First-principles data

| compound | space group | case | theory | result |
|---|---|---|---|---|
| orthorhombic Ag2CuSn | Pmn21, orthorhombic | -2.4% equibiaxial strain in (001) | DFT (PBEsol) | density of states within about 0.2 eV of the Fermi level 0.258 states/eV per atom; energy relative to the unstrained cell 7.278 meV/atom; mean in-plane stress, positive in tension -2.287 GPa |
| hexagonal Ru4SiPb | P-6m2, hexagonal | - | DFT (PBE) | density of states within about 0.2 eV of the Fermi level 1.390 states/eV per atom; spin polarisation near the Fermi level -30.23 %; largest spin moment on one atom 0.620 μB |